First-principles data

formula, case, method, remark, result
a-InGaZnO4 cooled at a rate of 3 × 10¹² K/s, "O atom (bonded to 1 Ga and 2 Zn; 3.45 Å from the defect) at an O vacancy holding two H (charge +2; as one H on metal and a hydroxyl; the missing O was bonded to 1 In, 1 Ga and 1 Zn; nearest metals In at 2.0 Å, Ga at 2.0 Å, Zn at 2.5 Å, Zn at 2.9 Å and Ga at 2.9 Å)", HSE06 on r2SCAN geometries, such values missed their lab check; a learned potential made the glass, ¹⁷O QCC (C_Q) 4.00 MHz
a-In–Ga–Zn–O with cation ratio In:Ga:Zn = 2:1:1, "O atom (bonded to 1 In, 1 Ga and 1 Zn at 1.86 to 2.05 Å), sample 3, generated by quenching, no defect introduced", r2SCAN with semicore states, such values missed their lab check; a learned potential made the glass, ¹⁷O QCC (C_Q) 5.84 MHz
a-In–Ga–Zn–O with cation ratio In:Ga:Zn = 2:1:2, "O atom (bonded to 2 In and 2 Zn at 2.02 to 2.19 Å), sample 2, generated by quenching, no defect introduced", r2SCAN, such values missed their lab check; a learned potential made the glass, ¹⁷O QCC (C_Q) 3.42 MHz; electric-field-gradient (EFG) asymmetry η 0.57
amorphous indium gallium oxide with an atomic In:Ga ratio of 3:1, "O atom (bonded to 3 In at 2.11 to 2.17 Å), sample 4, generated by quenching, no defect introduced", LAK on r2SCAN geometries, such values missed their lab check; a learned potential made the glass, ¹⁷O QCC (C_Q) 3.52 MHz
amorphous indium zinc oxide with an atomic In:Zn ratio of 1:3, "O atom (bonded to 1 In and 3 Zn at 1.96 to 2.10 Å), sample 2, generated by quenching, no defect introduced", r2SCAN, such values missed their lab check; a learned potential made the glass, ¹⁷O QCC (C_Q) 3.43 MHz; electric-field-gradient (EFG) asymmetry η 0.78
amorphous Ga-Zn oxide (Ga:Zn = 5:1), "O atom (bonded to 3 Ga; 2.81 Å from the defect) at an O vacancy (charge 0; the missing O was bonded to 3 Ga; nearest metals Ga at 1.5 Å, Ga at 1.6 Å, Ga at 2.2 Å, Ga at 3.4 Å and Ga at 3.7 Å)", r2SCAN, such values missed their lab check; a learned potential made the glass, ¹⁷O QCC (C_Q) 4.51 MHz; electric-field-gradient (EFG) asymmetry η 0.43
amorphous indium gallium oxide with an atomic In:Ga ratio of 1:1, "O atom (bonded to 1 In and 2 Ga; 3.60 Å from the defect) at an O vacancy (charge 0; the missing O was bonded to 2 In and 1 Ga; nearest metals Ga at 1.5 Å, In at 1.7 Å, In at 2.7 Å, Ga at 3.1 Å and Ga at 3.2 Å)", LAK on r2SCAN geometries, such values missed their lab check; a learned potential made the glass, ¹⁷O QCC (C_Q) 4.33 MHz
a-In–Ga–Zn–O with cation ratio In:Ga:Zn = 5:1:3, "O atom (bonded to 1 In, 1 Ga and 1 Zn; 3.71 Å from the defect) at interstitial H (charge -1; as a hydroxyl; nearest metals Ga at 2.4 Å, Ga at 2.5 Å, In at 2.6 Å, Zn at 3.0 Å and In at 3.1 Å)", HSE06 on r2SCAN geometries, "such values missed their lab check; a learned potential made the glass; it may ionize in a larger cell; metals trap two of the electrons, and in HSE06 such forms are almost never as stable as charge +1; includes a lasting rearrangement of the glass", ¹⁷O QCC (C_Q) 4.39 MHz
a-In–Ga–Zn–O with cation ratio In:Ga:Zn = 1:3:2, "O atom (bonded to 1 In, 1 Ga and 2 Zn; 2.37 Å from the defect) at an O vacancy holding two H (charge +2; as one H on metal and a hydroxyl; the missing O was bonded to 1 In, 1 Ga and 2 Zn; nearest metals Ga at 1.7 Å, Zn at 2.1 Å, Zn at 2.3 Å, In at 2.8 Å and Ga at 3.5 Å)", LAK on r2SCAN geometries, such values missed their lab check; a learned potential made the glass, ¹⁷O QCC (C_Q) -1.64 MHz
a-In–Ga–Zn–O with cation ratio In:Ga:Zn = 2:2:1, "O atom (bonded to 2 In and 1 Ga; to 2 In, 1 Ga and 1 Zn without the defect; 2.05 Å from the defect) at interstitial H (charge +1; as a hydroxyl; nearest metals Ga at 2.4 Å, In at 2.5 Å, Zn at 2.8 Å, Ga at 2.9 Å and In at 3.4 Å)", LAK on r2SCAN geometries, such values missed their lab check; a learned potential made the glass, ¹⁷O QCC (C_Q) 4.02 MHz
amorphous gallium zinc oxide with an atomic Ga:Zn ratio of 1:2, "O atom (bonded to 2 Ga and 1 Zn; 2.91 Å from the defect) at an O vacancy holding one H (charge +1; as H on metal; the missing O was bonded to 2 Ga and 2 Zn; nearest metals Ga at 1.7 Å, Zn at 2.5 Å, Zn at 2.7 Å, Zn at 3.4 Å and Ga at 3.6 Å)", LAK on r2SCAN geometries, such values missed their lab check; a learned potential made the glass; includes a lasting rearrangement of the glass, ¹⁷O QCC (C_Q) 4.87 MHz
amorphous In-Ga-Zn oxide (In:Ga:Zn = 1:1:2), "O atom (bonded to 1 Ga and 2 Zn; 2.71 Å from the defect) at an O vacancy holding one H (charge -1; as H on metal; the missing O was bonded to 1 In, 1 Ga and 2 Zn; nearest metals In at 1.7 Å, In at 2.1 Å, Zn at 2.2 Å, Ga at 2.7 Å and Zn at 3.2 Å)", HSE06 on r2SCAN geometries, "such values missed their lab check; a learned potential made the glass; metals trap two of the electrons, and in HSE06 such forms are almost never as stable as charge +1; includes a lasting rearrangement of the glass", ¹⁷O QCC (C_Q) 5.47 MHz
amorphous In-Ga-Zn oxide (In:Ga:Zn = 1:1:4), "O atom (bonded to 1 Ga and 3 Zn at 1.80 to 2.36 Å), defect-free, quenched sample 1", LAK on r2SCAN geometries, such values missed their lab check; a learned potential made the glass, ¹⁷O QCC (C_Q) -3.42 MHz
a-In–Ga–Zn–O with cation ratio In:Ga:Zn = 4:1:1, "O atom (bonded to 2 In and 1 Ga at 1.83 to 2.21 Å), sample 1, generated by quenching, no defect introduced", LAK on r2SCAN geometries, such values missed their lab check; a learned potential made the glass, ¹⁷O QCC (C_Q) 4.62 MHz
amorphous indium zinc oxide with an atomic In:Zn ratio of 1:1, "O atom (bonded to 2 In and 1 Zn; 2.66 Å from the defect) at interstitial H (charge -1; as a hydroxyl; nearest metals In at 2.6 Å, In at 2.6 Å, Zn at 2.7 Å, In at 2.7 Å and Zn at 2.7 Å)", HSE06 on r2SCAN geometries, "such values missed their lab check; a learned potential made the glass; the structure isn't a minimum in HSE06; it may ionize in a larger cell; metals trap two of the electrons, and in HSE06 such forms are almost never as stable as charge +1; includes a lasting rearrangement of the glass; the sign means little, as η is near 1", ¹⁷O QCC (C_Q) 4.92 MHz
a-In–Ga–Zn–O with cation ratio In:Ga:Zn = 3:1:1, "O atom (bonded to 1 In and 3 Zn; 2.91 Å from the defect) at an O vacancy holding one H (charge -1; as H on metal; the missing O was bonded to 3 In; nearest metals In at 1.8 Å, In at 2.0 Å, In at 2.5 Å, Zn at 2.6 Å and In at 3.6 Å)", LAK on r2SCAN geometries, "such values missed their lab check; a learned potential made the glass; metals trap two of the electrons, and in HSE06 such forms are almost never as stable as charge +1", ¹⁷O QCC (C_Q) 3.48 MHz